First-principles data

Task: estimate the DFT-LDA result for ZrSn2PtS8 [P3m1] (+3% uniaxial strain along [1-100], other dimensions held).
Answer: computed band gap 0.5 eV

Q: What does sX-LDA give for C3I6 [P-1, No. 2]?
A: The computed direct band gap is 1.289 eV.

Task: estimate the r2SCAN meta-GGA result for Hf2MoWO10 [Pm] (remark: doubtful).
Answer: reciprocal of the direction-averaged inverse hole effective mass 2.792 m₀

Q: What does PET-MAD-S 1.6+D3(BJ) (machine-learned potential) give for FrKNaSb [P-3m1, No. 164] (remark: without LO-TO splitting)?
A: The highest phonon wavenumber at q = 0 (without LO–TO splitting) is 158 cm^-1.

Q: What does HSE06 hybrid DFT give for NbNiMo4 [Cmmm, No. 65] (keeping the NbWMo4 lattice)?
A: The density of electronic states g(E) within roughly 0.2 eV on either side of the Fermi level is 0.784 states/eV per atom, the G_H is 58.45 GPa, the polycrystalline Young's modulus (Hill) is 159.4 GPa, the ν_VRH is 0.363, the longitudinal wave velocity of the polycrystalline aggregate is 5.391 km s⁻¹ and the transverse elastic wave velocity in the polycrystal is 2.497 km s⁻¹.

Task: estimate the r²SCAN-L result for CrPd4Au3 [I4/mmm, No. 139] (non-spin-polarized).
Answer: computed band gap 0.0 eV

Task: estimate the rev-vdW-DF2 result for CS2 (carbon disulphide) [Pa-3, No. 205] ((001) plane strained biaxially by +1.6%).
Answer: atomic volume 26 Å³/atom

Q: What does r2SCAN meta-GGA give for Zn2InPN4 [I-4, No. 82]?
A: The atomic volume is 12 Å³/atom.

Q: What does HSE06 hybrid DFT give for Ag8Cu [P-3m1, No. 164]?
A: The computed band gap is 0.0 eV.

Q: What does GGA-PBEsol give for Hg7Cu [Fmmm, No. 69] (remark: without LO-TO splitting)?
A: The highest phonon wavenumber at q = 0 (without LO–TO splitting) is 140 cm^-1.

Task: estimate the GGA-PBEsol result for V3Ga3Al2 [Pmmm] (remark: without LO-TO splitting).
Answer: highest phonon wavenumber at q = 0 (without LO–TO splitting) 348 cm^-1

Q: What does GGA-PBEsol give for FeCoSi [P63/mmc]?
A: The transverse elastic wave velocity in the polycrystal is 3.083 km s⁻¹ and the Debye temperature from elastic wave velocities is 469.5 K.

Task: estimate the GGA-PBEsol result for Ta2MoO8 [Cmm2, No. 35] (under an applied pressure of 15 GPa).
Answer: atomic volume 13 Å³/atom

Q: What does PET-MAD-S 1.6 (machine-learned potential) give for Sc3In3SnSe8 [R-3m, No. 166] (under an applied pressure of 1 GPa)?
A: The atomic volume is 26 Å³/atom.

Q: What does RPA@PBEsol give for WMnFeZn [F-43m, No. 216] (remark: doubtful: it includes the strain energy of another functional's geometry)?
A: The formation energy per atom is 0.1 eV/atom.

Q: What does mBJ give for calcite-type manganese(II) carbonate (under uniaxial strain of -2% in the [0001] direction)?
A: The computed direct band gap is 4.575 eV.

Task: estimate the GGA-PBEsol result for Mg2In3MnS8 [R-3m, No. 166] (under an applied pressure of 0.5 GPa).
Answer: density of electronic states g(E) within roughly 0.4 eV on either side of the Fermi level 0.174 states/eV per atom, spin polarization P close to the Fermi level 61.08 % and maximum local spin moment 3.638 μ_B

Task: estimate the HSE12s result for In4Ga2AlAs7 [C2] (+1.6% biaxial strain in the (001) plane).
Answer: computed direct band gap 0.779 eV

Q: What does BEEF-vdW give for NiCo2 [Fd-3m, No. 227]?
A: The net magnetization is 1.4 μB/atom.

Task: estimate the GGA-PBEsol result for ZrTa2Zn3 [P4/mmm].
Answer: computed band gap 0.0 eV

Task: estimate the PET-OMat-S (machine-learned potential) result for W2Rh2CoAl5 [P1, No. 1] (atomic ordering with P1 symmetry).
Answer: G_H 72.99 GPa, polycrystalline Young's modulus (Hill) 191.6 GPa, maximum zone-centre phonon frequency ω_max of the modelled cell 388.7 cm^-1, E − E(C2/m ordering) -0.119 meV/atom, ν_VRH 0.313 and longitudinal wave velocity of the polycrystalline aggregate 5.445 km s⁻¹

Q: What does SevenNet-l3i5 (machine-learned potential) give for K2TiBr4I2 [C2/m, No. 12] (under an applied pressure of 3 GPa)?
A: The atomic volume is 30 Å³/atom.

Task: estimate the TM result for CrSb2Se6 [R3] (remark: doubtful: it includes the strain energy of another functional's geometry).
Answer: formation energy per atom -0.2 eV/atom

Q: What does WC give for In2Ga2BAs5 [R3m, No. 160] ((0001) plane strained biaxially by -4.5%)?
A: The density of electronic states g(E) within roughly 0.2 eV on either side of the Fermi level is 0.062 states/eV per atom.